r2SCAN gives near-interfacial V_O in an amorphous Al2O3/SiO2 bilayer, both layers amorphous (site in the amorphous SiO2 film, 4.5 Å off interface 2, CN = 2 (Si)) (remark: one site in one model; a metastable level in HSE06; not converged with the cell's size; the same calculation in HSE06 missed its lab check) an E(+2/+1) − EV, with EV of amorphous Al2O3 of 2.12 eV.